Computed values

With rev-vdW-DF2, we obtain for the surface reaction MoO(NH)(OH)Cl₂(ads) → Mo(NH)(OH)Cl₂(ads) + O(ads) on the Mo/N-terminated (001) plane of β-Mo₂N a length of the breaking Mo-O bond in the transition state of 3.04 Å, a magnitude of the imaginary frequency at the transition state in the rigid-slab approximation of 145 cm^-1, a q_Bader(ads) at the TS of -1.80 e and a ZPE(TS) − ZPE(reactant state) of -0.02 eV.
With rev-vdW-DF2, we obtain for the loss of one O atom from adsorbed MoO₂ to the Mo(321) surface, leaving MoO* and O* a length of the breaking Mo-O bond in the transition state of 2.34 Å, a magnitude of the imaginary frequency at the transition state in the rigid-slab approximation of 156 cm^-1, a q_Bader(ads) at the TS of -1.66 e and a ZPE(TS) − ZPE(reactant state) of -0.03 eV.
Calculations on the step MoO(OH)* + H* → MoO* + H₂O* on the Si-terminated (112) facet of the tetragonal phase of MoSi₂ with rev-vdW-DF2 (remark: the saddle is only one stage's, and another may be higher; DFT didn't follow the whole path) yield a length of the breaking Mo-O bond in the transition state of 2.08 Å, an O-H bond length in the transition state (forming bond) of 1.39 Å, a magnitude of the imaginary frequency at the transition state in the rigid-slab approximation of 1255 cm^-1, a q_Bader(ads) at the TS of -0.82 e and a ZPE(TS) − ZPE(reactant state) of -0.07 eV.
With rev-vdW-DF2, we obtain for surface decomposition of MoOBr₄* to MoBr₄* + O* on the Si termination of Mo₃Si(110) a length of the breaking Mo-O bond in the transition state of 2.77 Å, a magnitude of the imaginary frequency at the transition state in the rigid-slab approximation of 130 cm^-1, a q_Bader(ads) at the TS of -2.19 e and a ZPE(TS) − ZPE(reactant state) of -0.01 eV.